Computed values

[r2SCAN+rVV10] bare W(110) facet, reaction NMe2* → MeN=CH2* + H* (ligand's decomposition on a metal; following HNMe2 → NMe2* + H), cell cross-section 1.13 nm² parallel to the surface: C-H distance at the transition state (a bond that the reaction breaks) = 1.46 Å, lower bound on the transition state's imaginary frequency = 1100 cm-1
[r2SCAN+rVV10] H-terminated GaN(0001), reaction B(C2H5)3(g) + H* → B(C2H5)2* + C2H6(g) (exchange with a surface group; the molecule's C atom bonds to the surface group's H atom, and the rest of the molecule stays on the surface) at a surface Ga atom, three-quarters of the surface atoms H-terminated, A = 1.05 nm² per cell: C-H distance at the transition state (a bond that the reaction forms) = 1.44 Å, B-C distance at the transition state (a bond that the reaction breaks) = 1.91 Å, Ga-H distance at the transition state (a bond that the reaction breaks) = 1.93 Å, lower bound on the transition state's imaginary frequency = 879 cm-1